DFT results

With RPBE on r2SCAN geometries, we obtain for vacancy-mediated K diffusion in cubic ScAl (Pm-3m, cubic) (Sc-site species + V_Sc pair, chemical-potential range cut off by elemental precipitation or spontaneous vacancies, stability against other compounds not imposed) (remark: the same calculation in r2SCAN missed its lab check; the whole cell distorts, so it may depend on the cell's size; may not be converged with the cell's size; an upper bound; diffusion in real samples may be far faster) an activation energy of diffusion with equilibrium vacancies, Sc-rich of 2.53 eV and an activation energy of diffusion with equilibrium vacancies, Al-rich of 1.67 eV.

With optB86b-vdW on r2SCAN geometries, we obtain for vacancy-mediated Bi diffusion in tetragonal Ru2Al3 (I4/mmm, tetragonal) (Bi on an Ru site next to an Ru vacancy, the lowest-energy complex having Bi shifted to Al's site, μ limits set by elemental references or spontaneous vacancies, other phases excluded) (remark: the same calculation in r2SCAN missed its lab check; an upper bound; diffusion in real samples may be far faster) an activation energy of diffusion with equilibrium vacancies, Ru-rich of 5.09 eV and an activation energy of diffusion with equilibrium vacancies, Al-rich of 3.42 eV.